When an In vacancy near the heterointerface of In0.5Ga0.5As grown pseudomorphically on InP(001) (d = 2.2 Å from interface 1 into In0.5Ga0.5As, NN: 4 As) is calculated with DFT-HSE06 (remark: one site in one model), the net spin moment (charge state -3) is 0.00 μB and the shortest distance across the vacancy, As-As (charge state -3) is 3.53 Å.
We ran DFT-HSE06 on an As dangling bond (backed by two Ga and one As) with Se in place of the As near the interface of Al2O3 on As-terminated GaAs(001) (in GaAs, 1.2 Å from the lower As-terminated GaAs(001)/Al2O3 interface (no. 2)) (remark: one site in one model) and found that its net spin moment (charge state -2) is 0.00 μB, its length of the Se atom's shortest bond, to Ga (charge state -2) is 2.422 Å and its intrinsic atomic orbital (IAO) charge of the Se atom (charge state -2) is -0.23 e.
We ran DFT-HSE06 on C interstitial near the nitrided SiO2/4H-SiC interface on the polar (0001) and (000-1) faces (0.6 Å into the amorphous SiO2 from interface 2, the C face, (000-1), of 4H-SiC against nitrided SiO2, bonded to 1 C + 3 Si at charge +2, bonded to 1 C + 2 Si at charge -4) (remark: one site in one model; its depth differs with its charge) and found that its net spin moment (charge state +1) is 1 μB, its length of the C atom's shortest bond, to C (charge state +1) is 1.369 Å, its intrinsic atomic orbital (IAO) charge of the C atom (charge state +1) is -0.76 e and its largest Hirshfeld spin of one atom, on C (charge state +1) is 0.57 μB.
When O interstitial near the amorphous Al2O3/amorphous In3GaZn2O8 interface (in a-In3GaZn2O8, 2.8 Å from interface 1, bonded to 1 In, 1 O and 1 Zn for q = +2, to 1 Al, 2 In and 1 Zn for q = -2) is calculated with DFT-HSE06 (remark: one site in one model), the net spin moment (charge state 0) is 0.00 μB, the length of the O atom's shortest bond, to O (charge state 0) is 1.448 Å and the intrinsic atomic orbital (IAO) charge of the O atom (charge state 0) is -0.56 e.
When a Si dangling bond (backed by one Ge, one O and one Si) with Sb in place of the Si near the interface of SiO2 on Si0.5Ge0.5(001) strained to Si (0.7 angstroms inside the Si0.5Ge0.5 from interface 2) is calculated with DFT-HSE06 (remark: one site in one model), the net spin moment (charge state -2) is 0.00 μB, the length of the Sb atom's shortest bond, to Si (charge state -2) is 2.525 Å and the intrinsic atomic orbital (IAO) charge of the Sb atom (charge state -2) is -0.10 e.
When Cu_Ga near the a-Al2O3/a-InGaZnO4 interface (interface 2, depth 0.5 Å into a-InGaZnO4, 5 oxygen neighbors) is calculated with DFT-HSE06 (remark: one site in one model), the net spin moment (charge state -1) is 1 μB, the length of the Cu atom's shortest bond, to O (charge state -1) is 1.878 Å, the intrinsic atomic orbital (IAO) charge of the Cu atom (charge state -1) is 1.30 e and the largest Hirshfeld spin of one atom, on Cu (charge state -1) is 0.73 μB.
When Au on Si's site with added H near the interface of HfO2/SiO2 on Si0.75Ge0.25(001) strained to Si (3.0 Å into the Si0.75Ge0.25 from interface 1, the upper (001) face of Si0.75Ge0.25 against SiO2) is calculated with DFT-HSE06 (remark: one site in one model), the net spin moment (charge state -2) is 0.00 μB.
We ran HSE06+D3(BJ) on a Se vacancy with added O near the interface of amorphous Al2O3 on monolayer WSe2 (1.6 Å from interface 1 in monolayer WSe2) (remark: one site in one model) and found that its net spin moment (charge state -1) is 1 μB, its length of the O atom's shortest bond, to Al (charge state -1) is 1.920 Å, its intrinsic atomic orbital (IAO) charge of the O atom (charge state -1) is -0.80 e and its largest Hirshfeld spin of one atom, on W (charge state -1) is 0.21 μB.
When O vacancy with 2 added H atoms near the amorphous HfO2/amorphous Al2O3 interface (0.1 Å from interface 1 on the amorphous Al2O3 side) is calculated with DFT-HSE06 (remark: one site in one model; the passivant doesn't stay bonded at the defect), the net spin moment (charge state +3) is 1 μB and the largest Hirshfeld spin of one atom, on Hf (charge state +3) is 0.39 μB.
We ran DFT-HSE06 on V_O defect in the interface region of SiO2 on Si(111) (interface 1, depth 2.4 Å into a-SiO2, 2 silicon neighbors) (remark: one site in one model; the carrier is trapped on other atoms nearby; its rebonding leaves an atom further out short of a bond) and found that its net spin moment (charge state +1) is 1 μB, its shortest distance across the vacancy, Si-Si (charge state +1) is 5.38 Å and its largest Hirshfeld spin of one atom, on Si (charge state +1) is 0.55 μB.
We ran DFT-HSE06 on an O vacancy near the interface of orthorhombic HfO2(100) on amorphous SiO2 (3.0 Å into the amorphous SiO2 from interface 1, at a site bonded to 2 Si) (remark: one site in one model) and found that its net spin moment (charge state +2) is 0.00 μB and its shortest distance across the vacancy, Si-Si (charge state +2) is 4.62 Å.
We ran DFT-HSE06 on H interstitial near the o-Hf0.5Zr0.5O2(100)/a-Al2O3 interface (z = 2.1 Å into a-Al2O3 (z = 0 at interface 2), nearest bonded atoms 1 O at q = +1 and 1 Al at q = -1) (remark: one site in one model) and found that its net spin moment (charge state 0) is 1 μB, its intrinsic atomic orbital (IAO) charge of the H atom (charge state 0) is 0.06 e and its largest Hirshfeld spin of one atom, on H (charge state 0) is 0.48 μB.
When a Ga dangling bond (backed by three N) with added NH2 near the interface of SiO2 on the polar faces of Al0.25Ga0.75N (0.6 Å into the Al0.25Ga0.75N from interface 1, the metal face, (0001), of Al0.25Ga0.75N against SiO2) is calculated with DFT-HSE06 (remark: one site in one model; the passivant also bonds to other atoms; its depth differs with its charge), the net spin moment (charge state 0) is 0.00 μB.
When O interstitial near the amorphous HfO2/amorphous InGa3Zn2O8 interface (charge-dependent bonding (+2: 1 Hf + 2 O, -2: 4 Hf), 3.1 Å within a-HfO2 from interface 1) is calculated with DFT-HSE06 (remark: one site in one model; the defect moves or rebonds away from this site), the net spin moment (charge state 0) is 0.00 μB, the length of the O atom's shortest bond, to Hf (charge state 0) is 1.967 Å and the intrinsic atomic orbital (IAO) charge of the O atom (charge state 0) is -0.78 e.
When Ni on W's site beside an adatom of H in free-standing monolayer 2H-WS2 is calculated with DFT-HSE06 (remark: the spin is unsure; such sites, shapes and spins missed their lab check), the net spin moment (charge 0) is 3 μB and the net spin moment (charge -1) is 0.0 μB.
When Ga vacancy near the pseudomorphic Al0.5Ga0.5N/GaN(0001) interface (GaN (000-1) N-face against Al0.5Ga0.5N, interface 2, 3.5 Å into Al0.5Ga0.5N, site bonded to 4 N) is calculated with DFT-HSE06 (remark: one site in one model; the defect moves or rebonds away from this site), the net spin moment (charge state +2) is 1 μB, the shortest distance across the vacancy, N-N (charge state +2) is 1.42 Å and the largest Hirshfeld spin of one atom, on N (charge state +2) is 0.58 μB.
When O-site C with added F close to the a-HfO2/a-In2O3 interface (2.3 Å from interface 1 on the amorphous In2O3 side) is calculated with DFT-HSE06 (remark: one site in one model), the net spin moment (charge state +5) is 0.00 μB.
When missing O atom near the interface of an Al2O3 film on In0.5Ga0.5As(110) (2.5 Å into the amorphous Al2O3 from interface 2, the lower (110) face of In0.5Ga0.5As against Al2O3, at a site bonded to 3 Al) is calculated with DFT-HSE06 (remark: one site in one model), the net spin moment (charge state 0) is 0.00 μB and the shortest distance across the vacancy, Al-Al (charge state 0) is 2.66 Å.
When an O vacancy near the a-Al2O3/monolayer-MoS2 interface (interface 2, depth 3.8 Å into a-Al2O3, 3 aluminum neighbors) is calculated with HSE06+D3(BJ) (remark: one site in one model), the net spin moment (charge state 0) is 0.00 μB and the shortest distance across the vacancy, Al-Al (charge state 0) is 2.67 Å.
When one Se atom on free-standing monolayer 1H-WSe2 with two Se vacancies, one in each face and as close as they can be (at the maximum of the minimum-energy path through the sheet) is calculated with RPBE-D3(0) on r²SCAN+rVV10 geometries (remark: bonds of the sheet break open; changing places with one of the sheet's atoms may be far easier), the net spin moment is 2 μB.
We ran DFT-HSE06 on an O vacancy with added N near the interface of amorphous La2O3 on amorphous SiO2 (1.8 Å into the amorphous La2O3 from interface 1) (remark: one site in one model; the passivant doesn't stay bonded at the defect; the defect moves or rebonds away from this site; its depth differs with its charge) and found that its net spin moment (charge state +5) is 0.00 μB, its length of the N atom's shortest bond, to O (charge state +5) is 1.229 Å and its intrinsic atomic orbital (IAO) charge of the N atom (charge state +5) is 0.31 e.
We ran DFT-HSE06 on interstitial H near the interface of amorphous Al2O3 on β-Ga2O3(-201) (0.2 Å into the β-Ga2O3 from interface 1, bonded to 1 O at charge +1, bonded to 3 Al at charge -1) (remark: one site in one model) and found that its net spin moment (charge state -1) is 0.00 μB, its length of the H atom's shortest bond, to Al (charge state -1) is 1.749 Å and its intrinsic atomic orbital (IAO) charge of the H atom (charge state -1) is -0.28 e.